compound & space group & theory & G-modulus [GPa] & Young modulus [GPa] \\
\hline
Ti$_{4}$NbSbO$_{13}$ & P2/m, No. 10 & r2SCAN+U & 69 & 184 \\
tantalum tungsten nitride TaWN & P4/nmm, No. 129 & r2SCAN & 192 & 485 \\